| Crystal | Symmetry | Case | Theory | κ_lat (a axis) [W/(m·K)] | b-direction phonon thermal conductivity kph [W/(m·K)] | Lattice thermal conductivity along [001] [W/(m·K)] |
|---|---|---|---|---|---|---|
| BaCa3Ge2 | Pmc21 | for T = 300 K | r²SCAN | 0.93 | 0.75 | 0.84 |